Computed values

| crystal | space group | system | functional | result | measured |
|---|---|---|---|---|---|
| CN3Ti2V2 | Pmm2, No. 25 | - | DFT-PBE | N(E) within ~0.2 eV of EF 0.551 states/eV per atom | - |
| MnNiP | P-62m | +3% biaxial strain in the (0001) plane | TPSS | N(E) within ~0.2 eV of EF 0.742 states/eV per atom; spin polarisation near the Fermi level -65.16 %; maximum local spin moment 2.468 μB; elastic strain energy 16.21 meV per atom; mean in-plane stress (negative in compression) 7.371 GPa | - |
| Fe4STe3 | Pmm2, No. 25 | - | optB88-vdW | N(E) within ~0.2 eV of EF 0.734 states/eV per atom; spin polarisation near the Fermi level -14.16 %; maximum local spin moment 1.980 μB | - |
| LiMo3S6 | P-3m1, No. 164 | at 1.5 GPa | DFT-r2SCAN | N(E) within ~0.2 eV of EF 0.521 states/eV per atom | - |
| NbSi6V2 | C222, No. 21 | at 4 GPa | DFT (LDA) | N(E) within ~0.2 eV of EF 0.486 states/eV per atom | - |
| SSnTe | - | free-standing 2D crystal | DFT-PBE | N(E) within ~0.2 eV of EF 0.414 states/eV per atom | - |
| HgLa2PbSi2 | Imm2, No. 44 | - | DFT-PBEsol | N(E) within ~0.2 eV of EF 0.383 states/eV per atom | - |
| zincblende tantalum carbide | - | - | DFT-PBEsol | N(E) within ~0.2 eV of EF 0.361 states/eV per atom; ⟨vF⟩ 6.931 10⁵ m/s; modulus of rigidity (Hill average) 81.73 GPa; Hill-averaged Young's modulus 219.9 GPa; E − E_rocksalt 623.8 meV per atom | TaC (Fm-3m): shear modulus 221 GPa, Young's modulus 560 GPa |
| fluorite-type cobalt disilicide | - | -1.2% biaxial strain in the (001) plane | PW91 | N(E) within ~0.2 eV of EF 0.347 states/eV per atom; ⟨vF⟩ 7.358 10⁵ m/s; elastic strain energy 2.152 meV per atom | - |
| C2Cd2Mo | Imm2, No. 44 | - | WC | N(E) within ~0.2 eV of EF 0.269 states/eV per atom | - |
| L12 Ir3Ta | Pm-3m, No. 221 | - | DFT-PBEsol | N(E) within ~0.2 eV of EF 0.368 states/eV per atom; ⟨vF⟩ 5.990 10⁵ m/s | - |
| Mg6LuSc | P-6m2 | - | DFT-PBEsol | N(E) within ~0.2 eV of EF 0.870 states/eV per atom | - |